We ran MACE-MPA-0 (machine-learned potential) on Pt3Pd2Cu (10-10) [P-3m1, no. 164] (7.1 Å slab) and found that its surface energy is 1.77 J/m².
We ran r²SCAN on the (010) surface of CaMg3Zn [P21/m] (4.3 Å film) and found that its surface energy is 0.77 J/m².
When Y2RuNi (110) [P4/mmm, no. 123] (4.7 Å slab) is calculated with r²SCAN (remark: doubtful: it includes the strain energy of another functional's geometry), the surface energy is 1.36 J/m².
When Y4N2S2Se (010) [C2/m, no. 12] (5.7 Å slab) is calculated with HSE06, the surface energy is 1.26 J/m².
When SrNi4P2 (110) [Cmmm, no. 65] (14.9 Å slab) is calculated with SG4 (remark: doubtful: it includes the strain energy of another functional's geometry), the surface energy is 1.45 J/m².
We ran EAM (force field) on the (100) surface of PdAuAg4 [C2/m] (12.8 Å film) and found that its surface energy is 1.07 J/m².
When W6Mo (101) [I4/mmm, no. 139] (9.4 Å slab) is calculated with WC (remark: doubtful: it includes the strain energy of another functional's geometry), the surface energy is 4.30 J/m².
We ran PET-MAD-S 1.6 (machine-learned potential) on PdAgSn4 (101) [P4/mmm, no. 123] (3.8 Å slab) and found that its surface energy is 0.50 J/m².